r2SCAN+rVV10 gives a surface O atom (bonded to Si, and to Sn of the adsorbate; 0.4 Å below the adsorbate-free surface's top heavy atom) beside the adsorbed product of the step O-Sn(NMe2)3* + O3 → O-Sn(NMe2)2(NMeCH2-OOOH)* (earlier: Sn(NMe2)4 binds at O-H and loses NMe2 as HNMe2) on α-cristobalite SiO2(101) with 4.9 single silanols per nm² (coverage 0.61 per nm²) (remark: the product may have lower forms) an O–Si bond length of 1.60 Å and an O–Sn bond length to the adsorbate of 1.95 Å.
r2SCAN+rVV10 gives a bilayer of WSSe (S-W-Se from the bottom) on MoSe2 sliding from AbA BaB to AbA CbC stacking (atomic planes listed from the bottom, A/B/C for anions, layers strained to share one in-plane unit cell) (remark: not checked against measurements) a lattice parameter of 3.267 Å, an ε_biax(MoSe2 layer) of -1.07 %, a biaxial strain of the WSSe (S-W-Se from the bottom) layer of 0.93 %, a magnitude of the electrostatic potential step across a lone WSSe layer on this lattice of 0.707 V, a change in the electrostatic potential jump, upper minus lower vacuum of -13.8 mV and a switchable 2D polarisation (half the magnitude of the change in vertical dipole per unit area) of 0.061 pC/m.